First-principles data

Crystal, Symmetry, Case, Theory, Remark, Result
gaseous GeH(CF3), -, name: hydrido(trifluoromethyl)germanium, B2GP-PLYP-D3(BJ)//ωB97X-D3(BJ), not checked against measurements, IP_vert 10.02 eV; adiabatic ionization energy 9.43 eV; vertical electron affinity 1.58 eV; adiabatic electron affinity EA_ad 1.70 eV; anion vertical electron detachment energy (VEDE) 1.78 eV
CHC(C)CHCHC* → CHCHC* + CHCC* on Si-terminated NiSi2(111), -, -, RPBE//rev-vdW-DF2, the surface itself rearranges, Ea from the adsorbed reactant 1.07 eV
gas-phase reaction Al(N(CH3)2)2(EtCp) → Al(cyclo[C(CH2)CHCHCHCH])(N(CH3)2)2 + CH3, -, -, rev-vdW-DF2//PBE0-D3(BJ), not checked against measurements, ΔHr(T = 298 K) 296.9 kJ mol⁻¹
"Si0.5Ge0.5(100)-(2×1), with one H on each dimer atom", -, "etch step (*Ge)GeF3 + HF(g) + H2O(g) → *GeH + GeF4(g) + H2O(g) (HF breaking the last Ge-Ge back bond, with H2O as the proton's relay; once the site has reacted with 2 HF), A = 1.22 nm² per surface cell", rev-vdW-DF2//r²SCAN+rVV10, not checked against measurements; one random arrangement of the alloy, "coadsorption energy of the two molecules before reaction (negative = bound) -0.91 eV; energy of the separated products relative to the separated reactants 0.52 eV; reaction energy to the adsorbed products, referenced to the separated reactants, excluding desorption 0.39 eV; ΔE_des for both gaseous products 0.13 eV"
gas-phase dissociative electron attachment e⁻ + ZnMe(SiH3) → Zn(SiH3) + CH3⁻, -, -, ωB97M-V//ωB97X-D3(BJ), not checked against measurements, thermochemical threshold at 0 K 3.00 eV
gaseous SiH(NHMe), -, name: hydrido(methylamido)silicon, ωB97X-D3(BJ), -, r(Si-H) (center to ligand) 1.528 Å; d(Si–N) 1.705 Å; ∠H–Si–N 94 °
*CH3NC(CH2)NCH2 + *O → *CH3NC(CH2)NCH + *OH on Ru(10-11), -, -, harmonic transition-state theory on optB88-vdW//rev-vdW-DF2, the same calculation in rev-vdW-DF2 missed its lab check on barriers, "log₁₀(k1/s⁻¹), forward step, per site with θ = 1 for each adsorbed reactant, T = 200 °C -1.3; log₁₀(k1/s⁻¹), forward step, per site with θ = 1 for each adsorbed reactant, T = 300 °C 1.3; log₁₀(k1/s⁻¹), forward step, per site with θ = 1 for each adsorbed reactant, T = 400 °C 3.1; log10 of the reverse rate constant in s⁻¹ at 300 °C, per site at unit coverages 4.0"
the gas-phase dissociative electron attachment e⁻ + CHF2Cl → CF2Cl + H⁻, -, -, r²SCAN-D4//ωB97X-D3(BJ), not checked against measurements, thermochemical threshold at 0 K 3.38 eV
gas-phase reaction Rh(iPr-amd)(chd) + NH3 → Rh(NH2)(chd) + HiPr-amd, -, "chd: 1,3-cyclohexadiene, iPr-amd: N,N'-diisopropylacetamidinato", PBE0-D3(BJ), not checked against measurements, 298 K reaction enthalpy 105.9 kJ mol⁻¹; reaction entropy at 298 K and 1 bar 48 J/(mol K)
Ta_Mo at the (112)[1-10] STGB in C11b MoSi2, -, GB solute coverage = 2.44 atoms nm⁻², LAK + Landauer transport, "the same calculation in r2SCAN missed its lab check on pure metals' clean boundaries; may not be converged; sensitive to the cell, as the crystal has few channels", excess specific resistance relative to the clean boundary 22.6 fΩ m²; ASR (area-specific resistance) 39.0 fΩ m²; 1 − T̄ (T̄ = mean electron transmission probability) 81.9 %; ballistic Landauer conductance per unit area 0.02102 ×10¹⁵ S/m²
bare amorphous InGaZnO4, -, "reaction H2 → H* + H* (dissociative adsorption), 1.16 nm² cell", HSE06-D3(BJ)//r²SCAN+rVV10, not checked against measurements; a product with both H on O may be much lower; one patch of a glass that a learned potential made, reaction energy ΔEr with respect to the isolated reactants -0.65 eV
isolated system of one neutral gallium atom and one neutral mercury atom, -, "lowest state found, referenced to the free atoms", scalar-relativistic MP2, not checked against measurements, pair interaction energy at an interatomic distance of 0.8 Å 527.1 eV; pair interaction energy at an interatomic distance of 0.9 Å 327.5 eV; pair interaction energy at an interatomic distance of 1 Å 207.7 eV; pair interaction energy at an interatomic distance of 1.1 Å 131.3 eV; pair interaction energy at an interatomic distance of 1.2 Å 83.47 eV; pair interaction energy at an interatomic distance of 1.3 Å 53.31 eV
interstitial H atom in a symmetric Ru(0001)/amorphous HfO2/Ru(0001) structure, -, "interface 1, 1.1 Å from the electrode's surface plane, 10.5×10¹³ /cm²", LAK, one site in one model; only its sign was checked against measurements, "ΔΦe, positive for increasing effective work function 0.01 eV"
antipolar orthorhombic (Pbca) ZrO2 with Ca on 6.25% of the cation sites and compensating vacancies on 3.12% of the O sites, -, "stress-free, one quasi-random Zr30Ca2O62 cell", r²SCAN+rVV10, not checked against measurements; the polar phase is strongly distorted, energy referenced to the polar Pca21 structure -13.7 meV per formula unit
hexagonal BN, -, Ru-on-B substitution, DD-RSH-CAM, -, "shortest Ru–N separation, defect charge -1 1.97 Å; off-centre displacement of the Ru atom at charge -1 1.30 Å; shortest Ru–N separation, defect charge -2 1.98 Å; off-centre displacement of the Ru atom at charge -2 1.06 Å; shortest Ru–N separation, defect charge -3 2.02 Å; off-centre displacement of the Ru atom at charge -3 0.99 Å"
substrate-free alpha-Al2O3 film (R-3c corundum) with (11-20) orientation and 6 layers of cations, -, "clean surfaces, biaxial strain ε = +2%, indices of the 4.8 × 4.8 × 13.0 Å bulk cell", LDA on r²SCAN+rVV10 geometries, not checked against measurements, "γ_surf (mean of both faces, relative to the equally strained crystal) 2.4 J/m2; energy relative to the bulk α (corundum, R-3c) phase without strain 490.5 meV per cation; energy of the equally strained crystal that it was cut from relative to the bulk α (corundum, R-3c) phase without strain 34.6 meV per cation; unsigned vacuum potential jump ΔV_vac between opposite faces 0.00 eV"
gas-phase reaction [In(NCO)3]2 → 2 In(NCO)3, -, -, a collision-limit estimate on CCSD(T)//PBE0-D3(BJ), not checked against measurements, upper limit of log10 k∞ (k∞ in s⁻¹) at 200 °C -1.2; upper limit of log10 k∞ (k∞ in s⁻¹) at 300 °C 2.2; upper limit of log10 k∞ (k∞ in s⁻¹) at 400 °C 4.7
hydroxylated (-111) surface of monoclinic ZrO2 with 4.5 bridging OH groups per nm², -, "band of the O-H stretch of OH bonded to two Zr (5 modes per cell) at the reacting site before the step O-H* + HfCl4 → O-HfCl3* + HCl, A_cell = 1.3 nm²", GGA-PBEsol, such values missed their lab check in r2SCAN+rVV10, intensity-weighted mean harmonic frequency 3656 1/cm
"Ga(OH)2(H2O)-PH2 + Br2 reaction in water (Ga–P bond oxidation, cluster model of GaP)", -, "reactants plus 3 explicit H2O, etchant conc. 1 M, multistep oxidative route", ωB97M-V/SMD//B3LYP-D4, "this method missed its lab check; the change with temperature is unreliable; rough, as its top isn't a saddle; the metal has fewer neighbors than in many solids, so may react far more easily than its film; the metal may hold too few waters; ωB97M-V's barriers on metals are below measured ones", ΔG‡ at 80 °C (maximum rise in G from the reactants or any prior minimum) 22.2 kJ mol⁻¹; log10 of the per-bond transition state theory rate in s⁻¹ at 80 °C in 1 M etchant 9.6
α-cristobalite SiO2(101) with 4.9 Q³ silanols/nm², -, "C atom (in CHCl3MoO2; bonded to H and 2 O) of the adsorbed product of the step O-MoCl4* + HCOOH → O-MoCl3(O2CH)* + HCl (earlier: MoCl5 binds at O-H and loses Cl as HCl), areal coverage of 0.61 per square nanometer", HSE06 ΔSCF on r²SCAN+rVV10 geometries, "not checked against measurements; the product may have lower forms; less sure, as electrons probably drifted into a level that the hole pulls down", ΔBE(C 1s) vs. C bonded to H and 2 O in HCOOH(g) -0.60 eV
the reaction IrCp(CO)2* → IrCp(CO)* + CO* on Ir(211), -, -, RPBE//rev-vdW-DF2, it probably has a faster way to split, saddle-point energy with respect to the gaseous reactant -2.61 eV
clean C54-TiSi2(001), -, "reaction MoO2Cl2 → MoO2Cl* + Cl* at a full inhibitor layer of ethanol (bound by EtOH → C2H5O* + H*; 5.1 per nm²), A = 1.57 nm², P = 10 Pa", transition-state theory on rev-vdW-DF2//r²SCAN+rVV10, "not checked against measurements; from a constrained structure, not a true saddle; the slab has a lower form; the top may be a constrained point on the way into the layer; with estimated vibrations", "log10 of the surface reaction rate constant relative to the adsorbed state, k in s⁻¹, T = 400 °C 8.6"
gas-phase reaction RhCl(PF3)2 → RhCl(PF3) + PF3, -, -, CCSD(T)//PBE0-D3(BJ), not checked against measurements; spin-orbit coupling is treated only roughly; a ground state's spin is unsure, ΔHr(T = 298 K) 215.0 kJ mol⁻¹
SiC, "P63mc, hexagonal", "oxygen replacing carbon at the silicon-core 30° Shockley partial basal dislocation, 4H polytype, Burgers vector 1/3⟨1-100⟩, line along ⟨11-20⟩, glide plane (0001), core structure: glide set, with its core atoms paired along the line, one defect per 12.3 Å of line", r²SCAN, -, "dNN(O) at the dislocation core, q = +1 1.81 Å; Loewdin partial charge of the oxygen atom at the dislocation core, for overall defect charge +1 -0.72 e; Hirshfeld μ(O), core site, charge state +1 0.07 μB; distance from the dislocation core center to the most stable site, q = +1 3.1 Å; excess Voronoi volume of its most stable site in the clean dislocation core, for charge state +1 7.5 %"
Mn in place of one Mo atom 2.1 Å below the Mo(110) surface, -, -, r²SCAN+rVV10 on rescaled rev-vdW-DF2 geometries, the same calculation in rev-vdW-DF2 missed its lab check on pure metals, formation energy of substitutional Mn with respect to an isolated Mn atom and elemental solid Mo -3.08 eV; segregation energy relative to the equivalent site 4.4 Å below the surface (negative if this site is favored) -0.02 eV
"amorphous MoO3 with an OH density of 4.1 nm⁻², as a model of native Mo oxide", -, "HfCl4 adsorbed on a full inhibitor layer of (dimethylamino)trimethylsilane (bound by SiMe3(NMe2) + H* → SiC3H9* + C2H7N; 2.7 per nm²), less one molecule per cell,, slab cell with a surface area of 1.46 nm²", transition-state theory on r²SCAN+rVV10, not checked against measurements; one patch of a glass that a learned potential made; with estimated vibrations, Arrhenius activation energy of molecular desorption at 250 °C 1.13 eV; log10(A_des / s⁻¹) for molecular desorption at 250 °C 17.0; log10(k_des/s⁻¹) for molecular desorption at 150 °C 3.5; log10(k_des/s⁻¹) for molecular desorption at 250 °C 6.1; log10(k_des/s⁻¹) for molecular desorption at 350 °C 7.9
clean Rh(111), -, "surface Rh atom (bonded to 9 Rh, and to O of the adsorbate; level with the adsorbate-free surface's top heavy atom; one of 2 alike) beside intact adsorbed CF3COOH, areal coverage of 1.01 per square nanometer", r²SCAN ΔSCF on r²SCAN+rVV10 geometries, "its lab check passed, but had no case like this", "binding energy of the Rh 3d5/2 photoemission line (zero at the Fermi level, calibrated using one measured line) 307.01 eV; Rh 3d5/2 core-level shift with respect to the substrate line -0.21 eV; initial-state component of the Rh 3d5/2 binding energy shift with respect to the substrate line -0.28 eV; Rh 3d5/2 final-state shift vs. the substrate line 0.07 eV"
gas-phase reaction between HfI4 and CH3 yielding HfI3 and CH3I by abstraction, -, -, transition-state theory with Eckart tunneling on PW6B95-D3(BJ)//ωB97X-D3(BJ), "not checked against measurements; in ωB97M-V at 300 °C it's limited by the products' separation, so only an upper bound; part of the path wasn't followed, so the barrier may be higher; strong spin-orbit coupling is left out", "log10 k at 100 °C (high-pressure limit, k in cm³ molecule⁻¹ s⁻¹) -24.5; log10 k at 200 °C (high-pressure limit, k in cm³ molecule⁻¹ s⁻¹) -20.9; log10 k at 300 °C (high-pressure limit, k in cm³ molecule⁻¹ s⁻¹) -18.7; log10 k at 400 °C (high-pressure limit, k in cm³ molecule⁻¹ s⁻¹) -17.1"
bare Ge(001)-2×1 surface, -, "reaction SiHCl3(g) → SiCl3* + H* (dissociative adsorption) at the two atoms of one dimer (bare Ge and bare Ge), lateral cell area of 2.56 nm²", transition-state theory on rev-vdW-DF2//r²SCAN+rVV10, r2SCAN+rVV10 missed its lab check on barriers, "decadic logarithm of the rate per available site in 1/s, from the gas phase over the barrier, at 1 Torr and 300 °C -0.9; decadic logarithm of the rate per available site in 1/s, from the gas phase over the barrier, at 1 Torr and 400 °C -0.6; decadic logarithm of the rate per available site in 1/s, from the gas phase over the barrier, at 1 Torr and 500 °C -0.3; log10 of the rate coefficient in s⁻¹ for crossing the barrier out of the adsorbed state at 300 °C 7.1; log10 of the rate coefficient in s⁻¹ for crossing the barrier out of the adsorbed state at 400 °C 7.9; log10 of the rate coefficient in s⁻¹ for crossing the barrier out of the adsorbed state at 500 °C 8.4"
C49 HfGe2, -, "at the r2SCAN equilibrium geometry, lattice constants ordered c < a < b", HSE, -, ballistic conductance per unit area across the (001) plane 0.410 ×10¹⁵ S/m²; ballistic conductance per unit area across the (100) plane 0.375 ×10¹⁵ S/m²; ballistic conductance per unit area across the (010) plane 0.199 ×10¹⁵ S/m²; ballistic conductance per unit area across the (110) plane 0.369 ×10¹⁵ S/m²; ballistic conductance per unit area across the (101) plane 0.378 ×10¹⁵ S/m²; ballistic conductance per unit area across the (011) plane 0.402 ×10¹⁵ S/m²
gas-phase CF3⁺ production via e⁻ + CF3NO → CF3⁺ + NO + 2e⁻, -, parent molecule: trifluoronitrosomethane, CCSD(T)//ωB97X-D3(BJ), -, thermochemical threshold at 0 K 10.75 eV
O vacancy with 2 added F near the a-SiO2/a-InGaZnO4 interface (model 2), -, 3.2 angstroms inside the InGaZnO4 (amorphous) from interface 1, HISS, one site in one model; a nearby site is lower; a lower state of another sort isn't counted; a lower structure may be missing; includes a wider rearrangement of the stack; not checked against measurements, "E_bind(2 F) referenced to free atoms, positive for binding, at EF = EV of a-InGaZnO4 4.39 eV; total binding energy with respect to 2 isolated F atoms (positive = stable), Fermi level at the middle of the a-InGaZnO4 band gap 7.95 eV"